DFT results

| Compound | Symmetry | System | Method | Share of the lattice thermal conductivity that is tunnelling between modes at 300 K by the Boltzmann equation in a learned potential [%] | Share of the heat-carrying phonons' scattering that is by four-phonon collisions at 300 K by the Boltzmann equation in a learned potential [%] | Free path beyond which half of the heat is carried at 300 K by the Boltzmann equation in a learned potential [nm] |
|---|---|---|---|---|---|---|
| O2-LiCoO2 | P63mc | temperature: 300 | Boltzmann equation in PET-MAD, on a structure that the potential relaxed and DFT didn't | 1 | 14 | 16.5 |
| LuO$_2$TeY | P4/nmm | temperature: 300 | Boltzmann equation in PET-MAD, on a structure that the potential relaxed and DFT didn't | 2 | 8 | 15.1 |